Simulation summary

crystal  space group  functional  result  experimental value
CsLi$_{2}$TlSiO$_{4}$  Ima2  PBEsol  density 5.63 g/cm³; energy above competing phases 53 meV/atom  -
Pd3Bi2Te2  P3m1  vdW-DF-cx  density 10.14 g/cm³; energy above competing phases 23 meV/atom; states at Fermi level 0.48 per eV per atom  -
Mg$_{2}$NiO$_{4}$  P4$_{1}$22  r2SCAN  density 4.09 g/cm³; energy above competing phases 10 meV/atom; cohesive energy 4.89 eV/atom  -
Ni$_{3}$Ga$_{3}$Ge$_{2}$  R-3m  r2SCAN  density 7.78 g/cm³; energy above competing phases 26 meV/atom; cohesive energy 4.09 eV/atom; states at Fermi level 0.29 per eV per atom  -
Ti$_{2}$CoNi$_{2}$Ga  P-3m1  r2SCAN  density 7.39 g/cm³; energy above competing phases 9 meV/atom; cohesive energy 4.87 eV/atom; states at Fermi level 0.47 per eV per atom  -
Al4BiSb3  I-42m  r2SCAN  density 4.70 g/cm³; energy above competing phases 3 meV/atom; cohesive energy 3.24 eV/atom  -
TiTa$_{3}$Ni$_{12}$  Fmm2  r2SCAN  density 11.33 g/cm³; energy above competing phases 17 meV/atom; cohesive energy 5.63 eV/atom; states at Fermi level 0.67 per eV per atom  -
Zn(IO$_{3}$)$_{2}$  Pa-3  r2SCAN  density 4.53 g/cm³; energy above competing phases 38 meV/atom; cohesive energy 2.92 eV/atom  Zn(IO3)2 (phase not stated): density 5.063 g/cm³ (278 K)
Sr3CuO2(O2)2  P21/c  r2SCAN+U+rVV10  density 4.87 g/cm³; energy above competing phases 20 meV/atom  -
In$_{10}$Ga$_{4}$Se$_{21}$  P31c  r2SCAN+rVV10  density 5.40 g/cm³; energy above competing phases 20 meV/atom  -
orthorhombic Cu$_{2}$GeSe$_{3}$  -  r2SCAN  density 5.60 g/cm³; energy above competing phases 12 meV/atom; cohesive energy 3.50 eV/atom  density 5.57 g/cm³
KZr$_{2}$O$_{2}$N  P-3m1  r2SCAN  density 5.49 g/cm³; energy above competing phases 60 meV/atom; cohesive energy 6.25 eV/atom; states at Fermi level 0.23 per eV per atom  -
ScAg$_{3}$Hg$_{2}$  C2/m  r2SCAN  density 11.07 g/cm³; energy above competing phases 38 meV/atom; cohesive energy 2.41 eV/atom; states at Fermi level 0.31 per eV per atom  -
NiAs$_{2}$O$_{4}$  P4$_{2}$/mbc  r2SCAN  density 4.74 g/cm³; energy above competing phases -35 meV/atom; cohesive energy 4.38 eV/atom  -
NbSi2N4  P63/mmc  r2SCAN  density 4.50 g/cm³; cohesive energy 6.14 eV/atom  -
NiBi  Pmma  r2SCAN+rVV10  density 11.37 g/cm³; energy above competing phases 52 meV/atom; cohesive energy 3.68 eV/atom; states at Fermi level 0.69 per eV per atom  -
PtTlPb  F-43m  r2SCAN  density 13.39 g/cm³; energy above competing phases 10 meV/atom; cohesive energy 3.72 eV/atom; states at Fermi level 0.38 per eV per atom  -
Li$_{29}$MgZnO(CN$_{2}$)$_{15}$(NH$_{2}$)  Cm  r2SCAN+rVV10  density 1.65 g/cm³; energy above competing phases 34 meV/atom; cohesive energy 4.80 eV/atom  -
LiSi$_{6}$N$_{4}$  Cc  r2SCAN  density 2.68 g/cm³; energy above competing phases 60 meV/atom; cohesive energy 5.29 eV/atom  -
CuV$_{2}$O$_{6}$  Cmce  r2SCAN+rVV10  density 4.20 g/cm³; energy above competing phases 99 meV/atom; cohesive energy 5.52 eV/atom  -
Cs2Sc5Th3As4Te6  R-3m  r2SCAN  density 6.34 g/cm³; cohesive energy 4.70 eV/atom; states at Fermi level 0.363 per eV per atom  -
TiV$_{2}$B$_{4}$  Immm  PBEsol  density 5.30 g/cm³; energy above competing phases 18 meV/atom; states at Fermi level 0.18 per eV per atom  -
Hf3CN2  Immm  r2SCAN  density 13.38 g/cm³; energy above competing phases 2 meV/atom; cohesive energy 7.73 eV/atom; states at Fermi level 0.25 per eV per atom  -
KSrCaYTe$_{4}$  R3m  r2SCAN+rVV10  density 4.50 g/cm³; energy above competing phases 82 meV/atom; cohesive energy 4.16 eV/atom  -